## RbGdO2 [#166], (11-20)-oriented surface, 3.5 Å thick film
GGA-PBEsol results
ionisation energy: 3.25 eV

## NaO4I [#15], (001)-oriented surface, 8.8 Å thick film
HSE results
ionisation energy: 9.62 eV

## Ca3Ga2O6 [I4/mmm], (101) surface, 11.1 Å film
LDA results
ionisation energy: 5.37 eV

## Ba2MgAl2As4 [#12], (010)-oriented surface, 8.1 Å thick film
HSE12 results
ionisation energy: 3.76 eV

## NaMoF6 [#225], (001)-oriented surface, 4.2 Å thick film
r²SCAN+rVV10 results
ionisation energy: 5.91 eV

## ThTlTe2Br [P21/m], (010) surface, 8.9 Å film
r²SCAN+SOC results
ionisation energy: 5.48 eV

## BaI4 [P-1], (010) surface, 15.7 Å film
HLE17 results
ionisation energy: 7.11 eV

## CdSnS2 [#186], (11-20)-oriented surface, 9.9 Å thick film
LDA results
ionisation energy: 5.49 eV

## In2GaP2Sb [Imm2], (010) surface, 18.8 Å film
vdW-DF-C09 results
ionisation energy: 4.52 eV

## Ba2Ag2AsSb [#187], (11-20)-oriented surface, 4.7 Å thick film
r²SCAN+D3(BJ)-ATM results
ionisation energy: 3.62 eV

## Ba2YO3F [P4/nmm], (100) surface, 4.3 Å film
BLYP results
ionisation energy: 3.20 eV

## Hf2ZrSiC4 [#156], (11-20)-oriented surface, 7.0 Å thick film
r²SCAN results
ionisation energy: 3.72 eV

## AgGaOS [P21/c], (001) surface, 11.6 Å film
GGA-PBEsol results
ionisation energy: 6.11 eV

## Fe2P2O7 [#12], (010)-oriented surface, 8.0 Å thick film
GGA-PBEsol results
remark: doubtful: the cells may differ in a second way, such as a distortion that only some of them made, so their differences needn't come from the stated change
ionisation energy: 4.84 eV

## EuMoO4 [I41/a], (001) surface, 8.6 Å film
HSE results
ionisation energy: 4.47 eV

## InGa2As2Sb [#119], (100)-oriented surface, 8.4 Å thick film
r²SCAN results
ionisation energy: 4.87 eV

## SrHOI [Pnma], (110) surface, 9.2 Å film
mBEEF results
ionisation energy: 6.28 eV

## PbF3 [#225], (001)-oriented surface, 4.5 Å thick film
LDA results
ionisation energy: 8.67 eV

## LaPtAs [#109], (110)-oriented surface, 5.9 Å thick film
HSE results
ionisation energy: 3.86 eV

## MgZnS2 [#26], (010)-oriented surface, 20.3 Å thick film
HSE results
ionisation energy: 6.75 eV

## ScPS4, Ti_Sc defect in a sheet, substitution level 1/6
GGA-PBEsol results
ionisation energy: 5.00 eV

## SnZnS2 [#186], two-dimensional structure, 1 layer thick
rVV10 results
remark: doubtful
ionisation energy: 4.16 eV

## zinc-blende CdSe [F-43m], (110) surface, 6.5 Å film
r²SCAN results
ionisation energy: 5.88 eV
experiment: CdSe (wurtzite, P63mc): ionisation energy = 6.62 eV ((110) face, photothreshold)

## BeZn4Se3Te2 [#44], (100)-oriented surface, 8.1 Å thick film
LDA results
ionisation energy: 5.53 eV